{"compound": "Re(0001) with 5.7 Cl/nm² on the terrace", "system": "etch step *ReCl2 + *Cl → ReCl3(g) (the Re is an adatom, and takes Cl from the terrace), 1.05 nm² supercell", "method": "r²SCAN+rVV10", "Bader atomic charge of the reacting chlorine atom in the transition-state structure [e]": -0.57}
{"compound": "Ru(0001) with 4.0 Cl/nm² on the terrace", "system": "etch step *RuCl + *Cl → RuCl2(g) (the Ru is an adatom, and takes Cl from the terrace), 1.01 nm² supercell", "method": "r²SCAN+rVV10", "Bader atomic charge of the reacting chlorine atom in the transition-state structure [e]": -0.46}
{"compound": "Nb(110) with 3.3 Cl/nm² on the terrace", "system": "etch step *NbOCl2 + *Cl → NbOCl3(g) (the Nb is an adatom, and takes Cl from the terrace), 1.23 nm² supercell", "method": "r²SCAN+rVV10", "remark": "the saddle may be that of another motion", "Bader atomic charge of the reacting chlorine atom in the transition-state structure [e]": -0.71}
{"compound": "otherwise H-terminated 4H-SiC(0001̄) with bilayer steps", "system": "reaction SiCl3CH3(g) → SiCl2CH3* + Cl* (dissociative adsorption) at two neighbouring atoms of a step's edge (bare Si and bare Si), 2.62 nm² supercell", "method": "r²SCAN+rVV10", "q_B(reacting Cl, TS) [e]": -0.78}
{"compound": "Pt(111) with 3.7 Cl per nm² on its terrace", "system": "etch step *PtCl3 + *Cl → PtCl4(g) (the Pt is an adatom, and takes Cl from the terrace), 1.07 nm² cell", "method": "r²SCAN+rVV10", "remark": "its electronic state is in doubt", "Bader atomic charge of the reacting chlorine atom in the transition-state structure [e]": -0.34}
{"compound": "bare molybdenum(110)", "system": "reaction MoOCl4 → MoOCl3* + Cl* at a full inhibitor layer of butanethiol (bound by BuSH → C4H9S* + ½ H2; 5.9 per nm²), less one molecule per cell,, surface cell area 1.54 nm²", "method": "r²SCAN+rVV10", "remark": "an unconfirmed saddle; the inhibitors move aside, over an unknown barrier", "QTAIM charge of the reacting Cl atom at the transition state [e]": -0.62}